DFT results

We ran r²SCAN on interstitial N in Ga3AlP4 [P-43m] (an ordered alloy) and found that its N–P nearest-neighbour bond length for charge +2 is 1.64 angstrom, its N–P nearest-neighbour bond length for charge 0 is 1.64 angstrom and its N–P nearest-neighbour bond length for charge -1 is 1.68 angstrom.